Calculated properties

CaZnGa3 in I4mm by r2SCAN → elastic constant (C11) 109 GPa, elastic constant (C12) 38.0 GPa, elastic constant (C13) 33.7 GPa, elastic constant (C33) 151 GPa, elastic constant (C44) 41.4 GPa, elastic constant (C66) 38.3 GPa
ReNClF5 in P21/m by r²SCAN+rVV10 shifted to the HSE06 gap → refractive index at 589 nm (along b) 1.68, refractive index at 589 nm (at 32° from a) 1.70, refractive index at 589 nm (at 34° from c) 2.57
monoclinic FePdCu in C2/m, no. 12 by r2SCAN → states at the Fermi level per eV per atom of its element (Fe 3d) 0.67, states at the Fermi level per eV per atom of its element (Pd 4d) 0.20, states at the Fermi level per eV per atom of its element (Cu 3d) 0.12
Sm3Rh4Sn13 in Pm-3n by r2SCAN → electrons per atom (filled shells, Sm 5d) 2.2, band centre from the Fermi level (filled shells, Sm 5d) -2.82 eV, electrons per atom (filled shells, Rh 4d) 8.5, band centre from the Fermi level (filled shells, Rh 4d) -3.00 eV, electrons per atom (filled shells, Sn 5s) 1.5, band centre from the Fermi level (filled shells, Sn 5s) -7.41 eV
monoclinic Sc2OCl2 in C2/m, no. 12 by HSE06 → theoretical least direct gap 0.61 eV
Sr2RhCu3Sn4 in P-4m2 by r2SCAN → states at the Fermi level 0.45 per eV per atom
CsCa2Cr2H11 in I4/mmm by r2SCAN → net moment 0.00 μB/atom
triclinic C20H24N2O6S2 in P-1, no. 2 by HSE06 → theoretical band gap 4.86 eV
BiAuSnTe3 in P21/m by r²SCAN+rVV10 → mean electron mass 0.24 m_e
trigonal MnCo3Al2 in P-3m1, no. 164 by r2SCAN → net moment 0.00 μB/atom
CaAcTcN4 in P21/m by r²SCAN + spin-orbit coupling → r2SCAN gap with the coupling 1.88 eV
Na3La2AcSe6 in C2/m by r²SCAN+rVV10 → electron density of states mass 1.3 m_e, effective density of conduction states at 300 K 3.6e+19 per cm³, distance to the next conduction band 0.27 eV, hole mass 1.4 m_e, hole density of states mass 4.1 m_e, effective density of valence states at 300 K 2.1e+20 per cm³